DFT results

Ag2GeTe2Se [Cmc21]
functional: DFT-HSE06
Nv*K* for holes (HSE06): 2.9
minimum effective mass of holes over all directions at the HSE06 level: 0.70 m0
largest eigenvalue of the HSE06 hole effective mass tensor: 1.53 m0
smallest HSE06-calculated vertical energy distance from the hole band to the next band near the VB edge: 0.09 eV
assured hole Fermi surface complexity factor (HSE06): 1.6
assured hole density-of-states effective mass (HSE06): 1.14 m0